Computed values

A Ga atom (bonded to 4 O; 3.92 Å from the defect) at an O vacancy holding one H (charge +1; as H on metal; the missing O was bonded to 1 Ga and 2 Zn; nearest metals Ga at 1.7 Å, Zn at 1.9 Å, Zn at 3.3 Å, Zn at 3.3 Å and Ga at 3.3 Å) in amorphous Ga-Zn oxide (Ga:Zn = 1:2) was studied in HSE06 on r2SCAN geometries (remark: such values missed their lab check; a learned potential made the glass), where its quadrupole coupling C_Q of ⁷¹Ga equals -11.4 MHz.